N_O in a-InGaZnO4 (cooling rate 3 K/ps), first shell of the O site before the defect is introduced: Zn at 1.97 Å, In at 2.10, 2.27 and 2.45 Å by r2SCAN (remark: a learned potential made the glass; not checked against measurements, and a related check on crystals missed; a single hole may be bound too weakly; one site in one model) => effective two-electron correlation energy (U_eff) 0.42 eV
MoSi2 [I4/mmm], free-standing 0.46 nm diameter [100] nanowire, 4 atoms per repeat, as Mo2Si2 by PBEsol on rescaled r²SCAN geometries (remark: functionals differ widely on its moments) => electronic density of states at the Fermi energy, N(EF) 0.676 states/(eV atom)
clean Ru(0001), surface Ru atom (bonded to 9 Ru, and to Cl of the adsorbate; level with the adsorbate-free surface's top heavy atom; one of 3 alike) beside reacted AlCl3 (split into AlCl2 (on Ru) and Cl (on Ru)), adsorbed at a surface density of 0.99 × 10¹⁴ per cm² by r²SCAN on r²SCAN+rVV10 geometries (remark: other products may be lower) => ground-state q_Bader(Ru) 0.08 e, q_Bader(Ru) with the core hole (hole charge included) -0.20 e
amorphous Si3N4, surface groups: 4.3 NH2/nm² + 4.3 NH/nm², tricarbonyl(trimethylenemethane)ruthenium adsorbed on a full inhibitor layer of benzenethiol (bound by PhSH + NH2* → C6H5S* + NH3; 3.4 per nm²), supercell area of 1.16 nm² by r²SCAN+rVV10 (remark: one patch of a glass that a learned potential made; the slab has a lower form) => d_min(C_molecule–H_inhibitor) 2.62 Å, height of the precursor's Ru relative to the undisturbed layer's topmost non-H atom 1.8 Å, Bader charge of the adsorbate -0.02 e